compound	symmetry	system	method	result
BiAl2AsO6	P-1	-	r²SCAN+rVV10	bulk modulus B0 56 GPa
CoMnO₄	P4̄2₁m, No. 113	-	r²SCAN	maximum atomic magnetic moment μ_max 2.31 μ_B; Js 0.00 T; magnitude of the spin polarization at the Fermi level 0.0 %; lowest energy among non-FM spin configurations, referenced to FM -17.8 meV per magnetic atom
YNbF8	P42/mmc	-	GGA-PBE	calculated minimum direct band gap 3.83 eV
ilmenite nickel(II) titanate	R3̄, No. 148	-	r²SCAN	bulk modulus B0 202 GPa
LiAg₂TaTe₄	I222, No. 23	-	r²SCAN+rVV10	volume 29.0 Å3/atom
CuMnWS₄	P4̄2c, No. 112	-	r²SCAN	maximum atomic magnetic moment μ_max 3.78 μ_B; Js 0.00 T; lowest energy among non-FM spin configurations, referenced to FM -10 meV per magnetic atom
Ca₂Ir₉B₆	P6/mmm, No. 191	-	r²SCAN	volume 13.8 Å3/atom
LiRh₂O₄	Fd3̄m, No. 227	-	r²SCAN	spin polarisation of the current along its most favourable direction 0.0 %; maximum altermagnetic spin splitting 0.00 eV; average altermagnetic spin splitting 0.000 eV
Na₃Al(BO₃)₂	P1̄, No. 2	-	r²SCAN	net magnetic moment μ 0.00 μB per atom
KCoIO₆	Ama2, No. 40	-	r²SCAN+U	volume 14.4 Å3/atom
IrTeCl	C2/m, No. 12	-	HSE	calculated energy gap 1.74 eV
MgZr2Br6	P-3m1	-	HSE	calculated minimum direct band gap 1.88 eV
NiAs2O4	P42/mbc	-	r²SCAN	calculated minimum direct band gap 2.58 eV
AgCrOF₅	Cm, No. 8	-	HSE	calculated minimum direct band gap 2.34 eV
H3SiAsO6	P1	-	r²SCAN+rVV10	volume 8.2 Å3/atom
YTiCoSn	F4̄3m, No. 216	-	r²SCAN	volume 19.5 Å3/atom
Co₂IO₆	P312, No. 149	-	r²SCAN	volume 10.4 Å3/atom
Tl₃NiF₅	Pmm2, No. 25	-	r²SCAN+U	theoretical density 8.16 g/cc; energy relative to competing phases 13 meV atom⁻¹
AgCuF₄	P2₁/c, No. 14	-	r²SCANh	ΔEf -1.63 eV/atom
BaCo₂S₂	I4/mmm, No. 139	-	r²SCAN	volume 18.2 Å3/atom
RbBeF₃	P2₁2₁2₁, No. 19	-	GGA-PBE	calculated minimum direct band gap 6.72 eV
trirutile-type nickel tantalate	-	-	GGA-PBE	calculated energy gap 1.46 eV
BiPd₂AuO₆	Cmmm, No. 65	-	r²SCAN+rVV10	ΔEf -0.66 eV/atom
SmFe₂SiC	Cmcm, No. 63	non-spin-polarized	GGA-PBE	theoretical density 7.39 g/cc; electronic DOS g(EF) 0.84 per eV per atom